DFT results

Task: estimate the r2SCAN+rVV10 result for the ligand transfer F* + BCl3 → Cl* + BFCl2, which hands Cl to a top Sn atom (originally bonded to 6 F; already with 1 Cl in place of as many F) on SnF4(001) slab (1.65 nm² supercell).
Answer: zero-point correction to the activation barrier (from the adsorbed state) 0.01 eV, zero-point correction to the transition-state energy (relative to the separated reactants) 0.03 eV and zero-point correction to the adsorption energy before reaction 0.01 eV

Q: What does LAK on r2SCAN geometries give for an O atom (bonded to 5 Zn; to 4 Zn without the defect; 3.53 Å from the defect) at an O vacancy with one H 4.0 Å away (charge -1; as H on metal; the missing O was bonded to 4 Zn; the metals nearest to the vacant site are In at 1.9 Å, Zn at 2.0 Å, Zn at 2.0 Å, Zn at 2.0 Å and In at 3.2 Å) in amorphous indium-zinc oxide (1:5 In:Zn) (remark: such values missed their lab check; a learned potential made the glass; it may ionize in a larger cell; metals trap two of the electrons, and in HSE06 such forms are almost never as stable as charge +1)?
A: The quadrupole coupling C_Q of ¹⁷O is -2.61 MHz.

Task: estimate the PBEsol result for Hf0.5Zr0.5O2:(Ga,P) in the polar Pca2₁ phase, on 3.12% and 3.12% of cation sites respectively (zero stress, single Hf15Zr15GaPO64 SQS, single domain, axis 1 ∥ long axis, axis 3 ∥ P (fluorite reference)) (remark: not checked against measurements).
Answer: piezoelectric constant d33 -1.6 pm/V, piezoelectric constant d31 -4.5 pm/V, piezoelectric constant d32 -2.9 pm/V, piezoelectric constant d15 -3.5 pm/V, piezoelectric constant d24 10.0 pm/V and piezoelectric constant d33,f of a clamped film (along c) -4.02 pm/V

Task: estimate the r2SCAN result for W_Si at the Si core of the basal-plane 90° Shockley partial dislocation in silicon carbide (space group P63mc, hexagonal) (4H polytype, Burgers vector 1/3⟨1-100⟩, line along ⟨11-20⟩, glide plane (0001), core structure: glide set, with the double-period reconstruction, one defect per 12.3 Å of line).
Answer: distance from W to its nearest atom (in the bulk, charge +1) 1.98 Å, Löwdin charge of W (in the bulk, charge +1) 1.18 e and Hirshfeld moment of W (in the bulk, charge +1) 0.67 μB